Task: estimate the transition-state theory on rev-vdW-DF2//r2SCAN+rVV10 result for the reaction C2H3O2* → C2H3O* + O* at a full inhibitor layer of acetic acid (bound by AcOH → C2H3O2* + ½ H2; 6.7 per nm²) on bare Cu(111) (1.48 nm² cell) (remark: r2SCAN+rVV10 missed its lab check on layers' densities and losses).
Answer: base-10 logarithm of the forward rate constant in s⁻¹ at 250 °C -8.8

Task: estimate the PBEsol on r2SCAN geometries result for a Na atom occupying an Al lattice site (Na_Al) in cubic scandium trialuminide (Pm-3m) (rich limits set by the pure elements or spontaneous vacancies, ignoring other compounds) (remark: not checked against measurements).
Answer: E_sol(Na), Al-rich, μ_Na = E_bulk(Na) 1.77 eV and E_sol(Na), Sc-rich, μ_Na = E_bulk(Na) 1.13 eV

Task: estimate the r2SCAN+rVV10 result for a 3-atom Ru cluster adsorbed on Cl-passivated Si(100)-2×1, one Cl bonded to every dimer atom (lowest form found, including any reaction with the surface) (remark: an atom lies within the surface; it reacts with the surface, and a lower structure may well be missing).
Answer: min. d(Ru–Ru), intracluster 2.90 Å, shortest distance to a surface Si atom 2.27 Å, Σq_Bader over the cluster atoms -2.39 e, net Hirshfeld spin moment of the cluster 0.0 μB and metal–support adhesion energy of the whole cluster, with the free cluster held in its adsorbed shape (positive if bound) 12.63 eV

Task: estimate the HSE06 ΔSCF result for an O atom (bonded to 2 Hf at 2.02 to 2.37 Å and 1 Zr at 2.05 Å; 4.2 Å from the defect's centre; 2.9 Å into the orthorhombic Hf0.5Zr0.5O2 from the interface) at interstitial H (charge -1; 4.1 Å into the orthorhombic Hf0.5Zr0.5O2 from the interface) in a stack of orthorhombic Hf0.5Zr0.5O2(100) film on an amorphous SiO2 substrate (remark: atoms' shifts narrowly missed their lab check; one small model of the interface; the alloy is an ordered stand-in).
Answer: O 1s chemical shift relative to the same atom in the absence of the defect -0.06 eV